Computed values

When LaRhNiAl2 (Cmme) is calculated with r2SCAN meta-GGA, the electronic density of states near the Fermi level (within about 0.4 eV) is 0.600 states/eV per atom.
We ran OFR2 on ordered TaTe0.75S1.25 (Pm) and found that its electronic density of states near the Fermi level (within about 0.4 eV) is 0.558 states/eV per atom.